Within GGA-PBEsol, the (11-20) rhombohedral Ag-Cu compound Ag2Cu7 surface (R-3) (t_film = 6.8 Å) is found to have a density of states N(E) averaged over approximately EF ± 0.2 eV of 0.361 states/eV per atom. Within r2SCAN+rVV10, the Ga(Sn) defect in cubic Ta-Fe-Sn compound TaFe2Sn (Fm-3m) (1 of 8 replaced) (remark: not the ground state) is found to have a density of states N(E) averaged over approximately EF ± 0.4 eV of 0.917 states/eV per atom, a spin polarization near EF of -57.61 %, a net spin magnetization integrated over the cell of 26.14 μ_B and a maximum local spin moment of 2.196 μ_B. The Bi(S) defect (next to 1 Cd and 3 Mg) in triclinic Mg3Cd4S4Se3 (P1) (1 of 8 replaced) was studied in GGA-PBEsol (remark: doubtful), where its calculated largest Eg near the Fermi energy equals 0.481 eV. Within HISS, a (010)-oriented surface of orthorhombic Y2ScN3 (yttrium scandium nitride) (Immm) (t_film = 7.1 Å) is found to have an EA of 2.25 eV. the (101) tetragonal Rh-Cu-Zn compound RhCu4Zn5 surface (P4/mmm) (t_film = 8.7 Å) was studied in r2SCAN+SOC (remark: doubtful: it includes the strain energy of another functional's geometry), where its specific surface energy equals 1.73 J/m². the (11-20) rhombohedral MgCN2 surface (R-3m) (t_film = 4.9 Å) was studied in BLYP, where its EA equals 1.84 eV. orthorhombic Cr-Pd-Ag-Au compound Cr2Pd2Ag3Au (Fmmm) was studied in r²SCAN, where its bulk modulus equals 126 GPa. Al5P2Sb3 (I-4m2) was studied in HSE, where its calculated largest Eg near the Fermi energy equals 1.293 eV and its calculated occupied-unoccupied gap equals 1.293 eV. Within HSE12s+SOC, a (11-20)-oriented surface of trigonal LaCu2InO4 (lanthanum copper indium oxide) (P-3m1) (t_film = 7.2 Å) is found to have an IP of 4.93 eV. Within HSE12s, a (001) film of CaTiF6 (about 8 Å thick) is found to have a calculated minimum direct band gap of 7.622 eV. tetragonal La-Pd-Ag-Sn compound LaPdAgSn2 (P4/nmm) was studied in HSE (remark: doubtful: it includes the strain energy of another functional's geometry), where its ΔHf equals -0.77 eV per atom. Within r2SCAN-L, tetragonal Cs2OsCl5Br (I4mm) (remark: doubtful: the cell's symmetry or starting geometry may have kept it from a lower structure) is found to have a density of states N(E) averaged over approximately EF ± 0.4 eV of 0.406 states/eV per atom and a spin polarization near EF of -98.21 %. the (10-10) hexagonal Pd6Ge2S surface (P-62m) (t_film = 12.0 Å) was studied in r²SCAN, where its work function equals 4.71 eV. orthorhombic Zr2Fe8Si3Ge (Amm2) was studied in rVV10, where its density of states N(E) averaged over approximately EF ± 0.4 eV equals 0.909 states/eV per atom, its spin polarization near EF equals -4.08 % and its maximum local spin moment equals 0.970 μ_B. tetragonal ZrPS (P4/nmm) was studied in GGA-PBEsol, where its density of states N(E) averaged over approximately EF ± 0.2 eV equals 0.327 states/eV per atom. Within r2SCAN+D3(BJ), the Cl(S) defect (site 6 of 8) in monoclinic MoReS4 (molybdenum rhenium sulfide) (Pm) (1 of 16 replaced) is found to have a cell parameter a of 6.415 Å, a length of lattice vector b of 3.103 Å, a c-axis length of 11.25 Å, a doped-site bond distance d_avg, averaged over the 3 nearest neighbours of 2.494 Å and a relative variation of the volume per atom of 0.018 %. The Co(Ni)^0 defect (next to 6 Co, 2 Ni and 4 Ru) in monoclinic Ru-Co-Ni compound Ru2Co3Ni2 (Cm) (28-atom host supercell) was studied in GGA-PBEsol, where its density of states N(E) averaged over approximately EF ± 0.4 eV equals 1.440 states/eV per atom, its spin polarization near EF equals -12.99 %, its net spin magnetization integrated over the cell equals 15.65 μ_B and its maximum local spin moment equals 1.264 μ_B. Within r²SCAN, the K(Ca) defect in orthorhombic CaGeO3 perovskite (25% K-doped) (remark: doubtful: the moment doesn't fit the electron count, so bands are partly filled on this k-mesh) is found to have a net spin magnetization integrated over the cell of 0.729 μ_B and a maximum local spin moment of 0.112 μ_B. Within r²SCAN, the (101) tetragonal Zr-Cu-Ga compound Zr4CuGa surface (P4/mcc) (t_film = 4.1 Å) is found to have a density of states N(E) averaged over approximately EF ± 0.2 eV of 1.147 states/eV per atom. LaHf2Ir2 (I4/mmm) was studied in WC, where its density of states N(E) averaged over approximately EF ± 0.4 eV equals 0.803 states/eV per atom. A neutral Ti vacancy (site 3 of 5) in WTi5C4Si2 (P3m1) (48-atom cell) was studied in r²SCAN, where its average outward movement of the atoms coordinating the defect site equals 0.059 Å and its largest displacement of a host atom equals 0.140 Å. The Pt(Ga) defect in rock-salt GaN (1 of 27 replaced) was studied in GGA-PBEsol, where its energy of substitution equals 2.57 eV. Within WC, tetragonal Y2NBi (P4/nmm) (remark: doubtful: it includes the strain energy of another functional's geometry) is found to have a ΔHf of -1.40 eV per atom. hexagonal KSrSb (potassium strontium antimonide) (P63/mmc) was studied in r²SCAN, where its electron effective mass m* equals 0.33 m0. Within r²SCAN, tetragonal Ti-Co-Ag compound Ti4CoAg (P4/mmm) is found to have a net magnetization of 0.09 Bohr magnetons per atom. La2AgF8 (C2/m) was studied in HISS, where its calculated band-gap energy equals 0.00 eV. rhombohedral Sc2InGaO6 (scandium indium gallium oxide) (R-3) was studied in HSE, where its calculated band-gap energy equals 5.08 eV. Within r²SCAN, the Va(Si)^0 defect in monoclinic MgZn3Si2O8 (C2) (28-atom simulation cell, with respect to the elemental phases) is found to have a formation enthalpy of 14.55 eV. A (110)-oriented surface of cubic HfFe2Ge (hafnium iron germanide) (Fm-3m) (t_film = 4.2 Å) was studied in r²SCAN, where its net magnetization equals 0.95 Bohr magnetons per atom. Within HSE, the (110) surface of MgCdSSe (P4/mmm) (13.6 Å film) is found to have a specific surface energy of 0.23 J/m². The Va(Ba)^0 defect in monoclinic BaAgInP2 (barium silver indium phosphide) (C2/m) (30-atom simulation cell, with respect to the elemental phases) was studied in MACE-MPA-0+D3(BJ) (machine-learned potential), where its formation enthalpy equals 3.44 eV. Within r²SCAN, a neutral Zn interstitial in ceria (CeO2) (Fm-3m) (24-atom cell) is found to have a net spin magnetization integrated over the cell of 2 μ_B and a maximum local spin moment of 0.323 μ_B.